First-principles data

According to r²SCAN ΔSCF, a Zn atom (with a share of the trapped electrons; neighbours O at 1.96, 2.07 and 2.26 Å; nearest metal Zn at 2.45 Å; 1.64 Å from the defect) at an O vacancy (charge 0; the missing O was bonded to 4 Zn; nearest metals Zn at 1.6 Å, Zn at 1.8 Å, Zn at 1.8 Å, Zn at 2.9 Å and Zn at 3.1 Å) in amorphous phase of In-Ga-Zn-O with 1:3:6 cation stoichiometry (remark: not checked against measurements; a learned potential made the glass) has a core-level Zn 2p binding-energy shift (relative to its element's mean in the defect-free film) of 0.44 eV. According to HSE06 on r²SCAN+rVV10 geometries, La-substituted m-phase HfO2 (P21/c) with a La cation fraction of 12.5% and a compensating O-vacancy fraction of 3.12% (clamped to the polar phase's (001) plane at -2% biaxial strain, in its own lowest orientation, one quasi-random Hf28La4O62 cell) (remark: not checked against measurements; the polar phase is strongly distorted) has an energy relative to the polar Pca21 film of -8.1 meV per formula unit. According to rev-vdW-DF2, the reaction Cu(P(CH3)3)(acac)* → Cu(CH3C(O)CHC(CH2)O)(P(CH3)3)* + H* on Al-terminated θ-CuAl2(001) precovered with 15.9 Al per nm² (1.83 nm² cell, acac: acetylacetonate) (remark: this method missed its lab check on clean surfaces' barriers; the surface itself rearranges) has an energy of the transition state relative to the gas-phase reactant of -1.62 eV. According to r²SCAN, Al on Y's site next to a vacancy of Y in cubic Y2O3 (space group Ia-3) (charge -3, on the Y site with 6 O at 2.28 Å and the Y site with 6 O at 2.25 to 2.33 Å) (remark: such values missed their lab check) has an initial-state O 1s binding-energy shift from the perfect crystal (one atom 3.5 Å from the defect's centre) of -0.47 eV, an initial-state O 1s binding-energy shift from the perfect crystal (one atom 3.9 Å from the defect's centre) of -1.45 eV, an initial-state O 1s binding-energy shift from the perfect crystal (one atom 4.1 Å from the defect's centre) of -1.42 eV and an initial-state O 1s binding-energy shift from the perfect crystal (one atom 4.2 Å from the defect's centre) of -1.39 eV. According to B3LYP-D4/C-PCM with no outer waters, aqueous-phase [WO2(C3H4O3)(OH)(H2O)]− (distorted octahedral, singlet, ligand bound by 1 alcohol O and 1 carboxyl O; ligand, in any protonation state: L-lactate) has a highest harmonic wavenumber of 3828 cm-1. According to r²SCAN molecular dynamics, a recoiling Al atom in aluminium arsenide (space group F-43m) (bonded to 4 As, 144-atom cell at 0 K, kicked about 3° off [-1-1-1], 68° from pointing at a bonded neighbour, on a line that passes 2.1 Å from the As atom 4.2 Å ahead, one trajectory after a recoil of 9.09 eV) has a potential energy over the perfect crystal's (at 405.35 fs) of 6.44 eV. At the LC-ωPBE level, a Ge dangling bond, two Ge and one Si backbonds, near the SiO2/Si0.25Ge0.75(001) interface with relaxed Si0.25Ge0.75 (0.5 Å into the Si0.25Ge0.75 from interface 2, total charge 0, reaction: Ge• + H2O → Ge-OH + H) (remark: one path at one site in one model; the released atom ends up bonded, not free; an end point may not be fully relaxed; the path dips below its end; not checked against measurements) shows a reaction energy (final less initial state) of 1.71 eV. At the r²SCAN level, an H atom (of a hydroxyl; nearest O at 0.988 and 2.61 Å; its O has Zn at 2.02 Å (which has 4 O), In at 2.19 Å (5 O), In at 2.35 Å (6 O); H at 1.46 Å) at two interstitial H from a split H2 (charge 0; as one H on metal and a hydroxyl; the metals nearest to either H are In at 1.8 Å, Zn at 2.3 Å, In at 2.6 Å, In at 2.8 Å and In at 3.2 Å) in amorphous ternary oxide containing indium and zinc in a mole ratio of 5 to 1 (remark: such values missed their lab check, which had only other elements; a learned potential made the glass) shows a quadrupole coupling C_Q of ²H of 0.229 MHz and a field-gradient asymmetry η of 0.03. According to harmonic transition-state theory on RPBE//rev-vdW-DF2, CHCCHCHC(a) → CHCHC(a) + CHC(a) on the iridium (100) surface has a log10 of the forward rate constant in s⁻¹ (200 °C) of -2.9, a log10 of the forward rate constant in s⁻¹ (300 °C) of 0.0, a log10 of the forward rate constant in s⁻¹ (400 °C) of 2.1 and a log10 of the backward rate constant in s⁻¹ (300 °C, per site at unit coverages) of 1.8. At the transition-state theory with Eckart tunneling on PBE0-D3(BJ)//ωB97X-D3(BJ) level, the gas-phase conversion of NiCl2 to NiBrCl via protonolysis by HBr with release of HCl (remark: the same calculation in ωB97M-V missed its lab check on rates; overstated, as the saddle lies below the reactants) shows a log10 of the rate constant in cm³ molecule⁻¹ s⁻¹ (100 °C, high-pressure limit) of -9.5, a log10 of the rate constant in cm³ molecule⁻¹ s⁻¹ (200 °C, high-pressure limit) of -9.5, a log10 of the rate constant in cm³ molecule⁻¹ s⁻¹ (300 °C, high-pressure limit) of -9.5 and a log10 of the rate constant in cm³ molecule⁻¹ s⁻¹ (400 °C, high-pressure limit) of -9.5. According to RPBE on r²SCAN geometries, an Hf atom inserted into amorphous Ti42Si8N50 (relaxed from the largest voids, mean over sites) (remark: the same calculation in r2SCAN missed its lab check; a learned potential made the glass; some hops end in hardly any well; single hops understate the barrier to diffusion) has a barrier of the easiest single hop of 1.70 eV and a solution energy at the easiest hop's saddle (against bulk Hf) of 0.44 eV. According to rev-vdW-DF2//r²SCAN+rVV10, the reaction Al(tfac)2* + F* → AlF(tfac)2(g) (tfac = trifluoroacetylacetonate) at the added Al atom (originally bonded to 5 F) on α-AlF3(01-12) plus one AlF3 unit (1.92 nm² cell) (remark: not checked against measurements) has a desorption energy of the etch product of 3.20 eV.